DFT results

compound; symmetry; system; theory; near-Fermi-level density of states (DOS, window half-width ≈ 0.4 eV) [states/eV per atom]
Nb10Ga6C; P-31m; V substituting for Nb (site 1 of 3), 1 in 30; HISS; 0.412